the reaction Ru(CO)2* → Ru(CO)* + CO* on Al/Ru-terminated RuAl(110)
functional: optB88-vdW//rev-vdW-DF2
remark: this method puts whole depositions too far uphill
ΔE_rxn (species adsorbed separately): 0.30 eV

HCHO* decomposition to HCO* + H* over Mo(110) in the presence of coadsorbed ethylcyclopentadienyl (EtCp) at 2.3 nm⁻², slab cell with a surface area of 1.75 nm²
functional: optB88-vdW//rev-vdW-DF2
remark: not checked against measurements
ΔE_rxn (species adsorbed separately): -0.34 eV

clean amorphous Al2O3 surface, ligand transfer O* + TiF4 → O-TiF3* + F*, which hands F to a top Al atom (originally bonded to 3 O), 1.11 nm² slab cell
functional: rev-vdW-DF2//r2SCAN+rVV10
remark: not checked against measurements; includes a rearrangement of the surface; one patch of a glass that a learned potential made
reaction energy with the separated reactants as the zero of energy: -2.39 eV

reaction HfHCpCl* → HfH(Cp)* + Cl* on Hf/N-terminated HfN(100)
functional: rev-vdW-DF2
remark: this method puts whole depositions too far uphill
ΔE_rxn (species adsorbed separately): 0.54 eV

SiH2I2* → SiH2I* + I* over Si-terminated Mo3Si(110) in the presence of 3.7 N(CH3)2 per nm², slab cell with a surface area of 1.35 nm²
functional: r2SCAN+rVV10//rev-vdW-DF2
remark: not checked against measurements; the layer rearranges into a higher form than its reference, and a lower one may exist; the search may have missed a lower arrangement of the layer
ΔE_rxn (species adsorbed separately): -0.45 eV

reaction AlCl* → Al* + Cl* on Al/Rh-terminated RhAl(110) precovered with 4.9 AlCl per nm², slab cell with a surface area of 1.01 nm²
functional: rev-vdW-DF2
remark: this method puts whole depositions too far uphill; an adsorbed state may be short-lived
ΔE_rxn (species adsorbed separately): 1.31 eV

the reaction CH3CH2CH2* → CH3CH2CH* + H* on Al/Cu-terminated η2-CuAl(001) (axes b < c < a)
functional: rev-vdW-DF2
remark: not checked against measurements
ΔE_rxn (species adsorbed separately): 0.52 eV

dissociation of adsorbed AlF into adsorbed Al and F on the Al-terminated NiAl(100) surface
functional: rev-vdW-DF2
remark: this method puts whole depositions too far uphill
ΔE_rxn (species adsorbed separately): -0.28 eV

LaAlO3 in non-crystalline form, reaction La-O + CH3OH → La-OCH3 + H-O of one molecule with one La-O bond, one 2.37 Å La–O bond selected for low product energy, attacked La with 6 O neighbours, leaving O with 4 La neighbours at 96°, 115° and 138° to the bond
functional: rev-vdW-DF2 on r2SCAN+rVV10 geometries
remark: the same calculation in r2SCAN+rVV10 missed its lab check on reaction energies; a learned potential made the glass; other bonds change too; the search is unsure in glasses with a metal; the molecule splits at another bond first; the attacked bond doesn't fully break
ΔE_rxn (vs. free molecule + empty glass, negative = favourable): -1.01 eV

the reaction H2O2* → 2 OH* on Rh(111) precovered with 11.9 O per nm², 1.01 nm² cell
functional: optB88-vdW//rev-vdW-DF2
remark: not checked against measurements
ΔE_rxn (species adsorbed separately): -1.13 eV

unpassivated Cu(111) surface, reaction MoF6 → MoF5* + F* (dissociative adsorption), in-plane supercell area 0.88 nm²
functional: r2SCAN+rVV10
remark: not checked against measurements; the path was followed in a higher electronic state
reaction energy with the separated reactants as the zero of energy, to the product: -0.88 eV

La2Si2O7 in non-crystalline form, reaction Si-O + NH3 → Si-NH2 + H-O of one molecule with one Si-O bond, single site chosen for a low-energy product: bond length 1.64 Å, Si under attack bound to 4 O, departing O bound to 1 Si and 2 La with angles of 86° and 165° to that bond
functional: PBE0-D3(BJ) on r2SCAN+rVV10 geometries
remark: the same calculation in r2SCAN+rVV10 missed its lab check on reaction energies; a learned potential made the glass; other bonds change too; the search is unsure in glasses with a metal
ΔE_rxn (vs. free molecule + empty glass, negative = favourable): -0.32 eV

the reaction Me-amd* + CH3OH* → HMe-amd* + CH3O* on Co(0001), HMe-amd: N,N'-dimethylacetamidine, Me-amd: N,N'-dimethylacetamidinate
functional: optB88-vdW//rev-vdW-DF2
remark: not checked against measurements
ΔE_rxn (species adsorbed separately): -0.35 eV

the reaction BH3* + Br* → BH2* + HBr* on W(110)
functional: optB88-vdW//rev-vdW-DF2
remark: not checked against measurements
ΔE_rxn (species adsorbed separately): 2.26 eV

the reaction CH2C(O)CCHC* → CHC(O)CCHC* + H* on Ir(100)
functional: optB88-vdW//rev-vdW-DF2
remark: not checked against measurements
ΔE_rxn (species adsorbed separately): -0.37 eV

β-PbF2(111) surface, ligand transfer F* + AlCl(CH3)2 → Cl* + AlF(CH3)2, which hands Cl to a top Pb atom (originally bonded to 7 F), 1.35 nm² slab cell
functional: rev-vdW-DF2//r2SCAN+rVV10
remark: not checked against measurements; may include a rearrangement of the surface
ΔE from the most strongly bound state found to the isolated products: 2.07 eV

hydroxyl-terminated hexagonal La2O3(0001) with a surface OH density of 10.0 nm⁻², reaction O-TaCl4* + H2O → O-TaCl3(OH)* + HCl (co-reactant's ligand exchange; following O-H* + TaCl5 → O-TaCl4* + HCl; the grafted Ta is bonded to two O of the surface; one surface proton has also moved), in-plane supercell area 1.20 nm²
functional: RPBE//r2SCAN+rVV10
remark: not checked against measurements
reaction energy from separated reactants to separated products: 0.24 eV
reaction energy from separated reactants to separated products, best site found: 0.17 eV
pre-desorption reaction energy, from separated reactants to adsorbed products: 0.20 eV
desorption energy of the gaseous product: 0.03 eV

H2O(ads) → OH(ads) + H(ads) on Al-terminated D023-ZrAl3(110)
functional: r2SCAN+rVV10//rev-vdW-DF2
remark: not checked against measurements
ΔE_rxn (species adsorbed separately): -1.45 eV

reaction Ni(CH3N(CH3)CH2C(CH3)O)(dmap)* → Ni(dmap)* + CH3N(CH3)CH2C(CH3)O* on Al-terminated Ni2Al3(10-11), dmap: 1-dimethylamino-2-propoxide
functional: rev-vdW-DF2
remark: this method puts whole depositions too far uphill; a bond is so stretched that an adsorbate may be little more than its pieces
ΔE_rxn (species adsorbed separately): -1.19 eV

the reaction AlH2(N(CH3)2)* → AlH(N(CH3)2)* + H* on Al/Cu-terminated θ-CuAl2(101)
functional: optB88-vdW//rev-vdW-DF2
remark: this method puts whole depositions too far uphill
ΔE_rxn (species adsorbed separately): 0.08 eV

SiCl2CH2CHCH2* → SiClCH2CHCH2* + Cl* on the Ni/Si-terminated NiSi(010) surface (lattice parameters b < a < c)
functional: rev-vdW-DF2
remark: not checked against measurements
ΔE_rxn (species adsorbed separately): -0.17 eV

reaction TaH(NH3)Cp2* → TaHCp2* + NH3* on N-terminated ε-TaN(10-11)
functional: r2SCAN+rVV10//rev-vdW-DF2
remark: this method puts whole depositions too far uphill; an adsorbate's ring lies on the surface, and has nearly left its metal
ΔE_rxn (species adsorbed separately): -1.63 eV

hydrogenated silicon-rich silicon nitride (SRN, a-SiN:H, H atomic fraction 13%) represented by Si52N56H16, reaction Si-Si + HCl → Si-Cl + H-Si of one molecule with one Si-Si bond, for a typical Si–Si bond of 2.28 Å, with 2 N and 2 Si neighbors on the attacked atom and 2 N and 2 Si on the leaving atom, whose other bonds make angles of 86°, 102° and 119° with this bond
functional: PBE0-D3(BJ) on r2SCAN+rVV10 geometries
remark: the same calculation in r2SCAN+rVV10 missed its lab check on reaction energies; the glass is a bond-switching model; other bonds change too; the attacked bond doesn't fully break
ΔE_rxn (vs. free molecule + empty glass, negative = favourable): 0.59 eV

HCOOH* + Cl* → HCOO* + HCl* on Ru(0001) (5.9 Cl/nm² precoverage), slab cell with a surface area of 1.02 nm²
functional: RPBE//rev-vdW-DF2
remark: not checked against measurements
ΔE_rxn (species adsorbed separately): 0.43 eV

decomposition step of surface-bound cyclic CCHCHCHCHCH to cyclic CCCHCHCHCH plus adsorbed H on Pt(111)
functional: rev-vdW-DF2
remark: not checked against measurements
ΔE_rxn (species adsorbed separately): 0.05 eV

the reaction SiCl2CH3* → SiClCH3* + Cl* on Si-terminated HfSi(210) (axes b < c < a)
functional: RPBE//rev-vdW-DF2
remark: not checked against measurements
ΔE_rxn (species adsorbed separately): -0.36 eV

the reaction SiBr2CH3* → SiBrCH3* + Br* on Si-terminated ZrSi2(021) (axes c < a < b)
functional: optB88-vdW//rev-vdW-DF2
remark: not checked against measurements
ΔE_rxn (species adsorbed separately): -0.60 eV

clean AlSb(110), reaction Ga(CH3)3(g) → Ga(CH3)2* + CH3* (dissociative adsorption; Ga(CH3)2 goes to the Sb atom and CH3 to the Al atom) at two bonded surface atoms (bare Al and bare Sb), 1.61 nm² cell
functional: RPBE//r2SCAN+rVV10
remark: not checked against measurements
reaction energy with the separated reactants as the zero of energy, to the product: -0.43 eV

H-covered 4H-SiC(0001) with one adatom bound to each topmost Si, etch step (*C)3Si• + CF3I(g) → (*C)3SiI + CF3(g) (the dangling bond taking I from CF3I), A_cell = 0.98 nm²
functional: HSE06-D3(BJ)//r2SCAN+rVV10
remark: not checked against measurements; on the hexagonally stacked one of this polytype's two terraces
reaction energy from separated reactants to separated products: -1.30 eV
energy change on forming the adsorbed products from the separated reactants: -1.38 eV
desorption energy of the gas-phase product: 0.08 eV

decomposition of chemisorbed or physisorbed CHC to surface-bound C2 and H on Si/Ti-terminated Ti5Si3(0001)
functional: optB88-vdW//rev-vdW-DF2
remark: not checked against measurements; the program warned about an electronic state; an adsorbed atom has sunk below the surface
ΔE_rxn (species adsorbed separately): -1.36 eV

reaction Ti(N(CH3)2)2Cl2* + SiH3* → Ti(N(CH3)2)2Cl* + SiH3Cl* on Si/Ti-terminated C54-TiSi2(131) (axes a < b < c)
functional: RPBE//rev-vdW-DF2
remark: this method puts whole depositions too far uphill
ΔE_rxn (species adsorbed separately): -0.11 eV

amorphous organosilicate dielectric (SiCOH) with a CH2 bridge fraction of 0.25 (model composition Si32C16O48H32), reaction Si-C + H2S → Si-SH + H-C of one molecule with one Si-C bond, single site chosen for a low-energy transition state: bond length 1.85 Å, Si under attack with 2 O and 2 C neighbors, departing C with 2 H and 2 Si neighbors and angles to the bond of 106°, 111° and 114°
functional: PBE0-D3(BJ) on r2SCAN+rVV10 geometries
remark: the same calculation in r2SCAN+rVV10 missed its lab check on reaction energies; the glass is a bond-switching model
ΔE_rxn (vs. free molecule + empty glass, negative = favourable): 0.25 eV